{"formula": "electron-impact ion-pair formation of Sn⁺ and I⁻ from gas-phase SnI", "xc": "r2SCAN-D4//ωB97X-D3(BJ)", "remark": "not checked against measurements", "thermodynamic energy threshold E_thr at 0 K [eV]": 7.11}
{"formula": "gaseous Cu(OH)(Me-amd)", "case": "name: (N,N'-dimethylacetamidinato)(hydroxo)copper", "xc": "ωB97X-D3(BJ)", "Hirshfeld atomic charge of Cu [e]": 0.59, "net Hirshfeld charge of the hydroxide ligand [e]": -0.37, "Hirshfeld charge on the N,N'-dimethylacetamidinato ligand [e]": -0.23, "spin population (Hirshfeld) of the copper atom": 0.64, "Hirshfeld ρs(OH ligand)": 0.16, "Hirshfeld spin population on the N,N'-dimethylacetamidinato ligand": 0.19}